* trigonal Pt₂Se₇TeZr₂ (space group P3m1), +1% uniaxial strain along [1-100]: optB86b-vdW near-Fermi-level density of states (DOS, window half-width ≈ 0.4 eV) 0.270 states/eV per atom
* orthorhombic intermetallic MnAlIn (space group Imma): HSE06 (remark: not the ground state) near-Fermi-level density of states (DOS, window half-width ≈ 0.4 eV) 0.386 states/eV per atom, spin polarization near the Fermi level -11.69 %, G_H 34.94 GPa, E_Hill 85.42 GPa, highest zone-center phonon frequency of the computed cell 283.5 cm^-1, largest local spin magnetic moment μ_spin 3.954 μB
* monoclinic Pt₄SSe₄Te₃ (space group Cm): rVV10 near-Fermi-level density of states (DOS, window half-width ≈ 0.4 eV) 0.344 states/eV per atom, G_H 28.15 GPa, E_Hill 71.50 GPa, highest zone-center phonon frequency of the computed cell 255.9 cm^-1, enthalpy of mixing ΔH_mix from the P2/m end members PtSSe and PtTeSe 11.22 meV/atom, Poisson's ratio ν_H in the Hill approximation 0.270
* face-centered cubic Pt: WC+SOC near-Fermi-level density of states (DOS, window half-width ≈ 0.4 eV) 1.440 states/eV per atom
* SrCa3N4H2 (space group P1): PBEsol near-Fermi-level density of states (DOS, window half-width ≈ 0.4 eV) 0.357 states/eV per atom, G_H 27.69 GPa, E_Hill 70.40 GPa, highest zone-center phonon frequency of the computed cell 1300 cm^-1, enthalpy of mixing ΔH_mix from the C2/c end members Sr₂N₂H and Ca₂N₂H 5.034 meV/atom, Poisson's ratio ν_H in the Hill approximation 0.271
* tetragonal Ba₂CuO₄PdSe₂Sr₂ (space group I-4m2): r²SCAN near-Fermi-level density of states (DOS, window half-width ≈ 0.4 eV) 0.409 states/eV per atom, highest zone-center phonon frequency of the computed cell 528.8 cm^-1
* tetragonal CdGeRu₃Si (space group I4/mmm): BEEF-vdW near-Fermi-level density of states (DOS, window half-width ≈ 0.4 eV) 0.696 states/eV per atom
* Ta4CrRu3N4 (space group I4mm): mBEEF near-Fermi-level density of states (DOS, window half-width ≈ 0.4 eV) 0.573 states/eV per atom, enthalpy of mixing ΔH_mix from the P4/nmm end members TaCrN and TaRuN 18.11 meV/atom
* TaAl2 (space group P4/mmm): LDA near-Fermi-level density of states (DOS, window half-width ≈ 0.4 eV) 0.659 states/eV per atom
* tetragonal intermetallic MgCdSc₈Zr₂ (space group I4/mmm): HSE06 near-Fermi-level density of states (DOS, window half-width ≈ 0.4 eV) 1.034 states/eV per atom
* rhombohedral S₁₂Sc₆Te (space group R-3): rev-vdW-DF2 near-Fermi-level density of states (DOS, window half-width ≈ 0.4 eV) 0.185 states/eV per atom
* monoclinic Ag₄GeS₆Si (space group Cm): PBEsol near-Fermi-level density of states (DOS, window half-width ≈ 0.4 eV) 0.115 states/eV per atom, highest zone-center phonon frequency of the computed cell 549.1 cm^-1
* Ag2PbSeTe2 (space group Cmc21): PBEsol near-Fermi-level density of states (DOS, window half-width ≈ 0.4 eV) 0.597 states/eV per atom
* rhombohedral ordered Ta₀.₂₅Nb₀.₇₅S₂ (space group R3m): r²SCAN near-Fermi-level density of states (DOS, window half-width ≈ 0.4 eV) 0.606 states/eV per atom
* monoclinic S₅SeSn₃TaTe₂ (space group Pm): r2SCAN+rVV10 near-Fermi-level density of states (DOS, window half-width ≈ 0.4 eV) 0.199 states/eV per atom, highest zone-center phonon frequency of the computed cell 347.2 cm^-1, enthalpy of mixing ΔH_mix from the Pm end members TaSn₃S₅Se₃ and TaSn₃S₅Te₃ 5.470 meV/atom
* trigonal Ba₃FeNb₂O₉ (barium iron niobium oxide) (space group P-3m1): AM05+SOC near-Fermi-level density of states (DOS, window half-width ≈ 0.4 eV) 0.345 states/eV per atom, largest local spin magnetic moment μ_spin 1.114 μB, magnitude of the largest atomic orbital magnetic moment 0.064 μB
* Ta2H (space group I41/amd): SG4 near-Fermi-level density of states (DOS, window half-width ≈ 0.4 eV) 0.518 states/eV per atom
* trigonal CTiV (space group P-3m1), 4 + 4 superlattice: r²SCAN near-Fermi-level density of states (DOS, window half-width ≈ 0.4 eV) 0.712 states/eV per atom
* orthorhombic Cu₂PtRu₃Sc₃Zr₃ (space group Imm2): PBEsol near-Fermi-level density of states (DOS, window half-width ≈ 0.4 eV) 0.663 states/eV per atom, G_H 44.66 GPa, E_Hill 122.2 GPa, highest zone-center phonon frequency of the computed cell 268.0 cm^-1, enthalpy of mixing ΔH_mix from the F-43m end members ScZrRuPt and ScZrRuCu -5.008 meV/atom, Poisson's ratio ν_H in the Hill approximation 0.368
* VCu2 (space group Cmcm), on the lattice of VAu2: WC near-Fermi-level density of states (DOS, window half-width ≈ 0.4 eV) 0.921 states/eV per atom, largest local spin magnetic moment μ_spin 2.394 μB
* monoclinic intermetallic Sr₂MgAl₂In (space group Cm): PBEsol near-Fermi-level density of states (DOS, window half-width ≈ 0.4 eV) 0.479 states/eV per atom, G_H 26.07 GPa, E_Hill 64.16 GPa, highest zone-center phonon frequency of the computed cell 278.2 cm^-1, enthalpy of mixing ΔH_mix from the Cm end members Sr₂MgIn₃ and Sr₂MgAl₃ 8.371 meV/atom, Poisson's ratio ν_H in the Hill approximation 0.231
* Mg3ZrSc2Pd6 (space group Immm): HSE06 near-Fermi-level density of states (DOS, window half-width ≈ 0.4 eV) 0.489 states/eV per atom
* monoclinic C₂NO₃Y₆ (space group C2/m), at 6 GPa: PBEsol near-Fermi-level density of states (DOS, window half-width ≈ 0.4 eV) 0.130 states/eV per atom
* rhombohedral MgLu₃O (magnesium lutetium oxide) (space group R-3m), on the lattice of MgGd3O: OFR2 near-Fermi-level density of states (DOS, window half-width ≈ 0.4 eV) 0.701 states/eV per atom